formula & system & functional & remark & quadrupole coupling C_Q of ¹⁷O [MHz] & field-gradient asymmetry η \\
\hline
amorphous InGaZnO$_{4}$ (a-InGaZnO$_{4}$) & O atom (bonded to 2 In, 1 Ga and 1 Zn; to 1 In, 1 Ga and 1 Zn without the defect; 2.21 Å from the defect) at an O vacancy (charge +2; the missing O was bonded to 1 In, 2 Ga and 1 Zn; nearest metals Ga at 2.2 Å, Ga at 2.2 Å, In at 2.3 Å, Zn at 2.7 Å and In at 3.3 Å) & r2SCAN & such values missed their lab check; a learned potential made the glass & -2.81 & 0.80 \\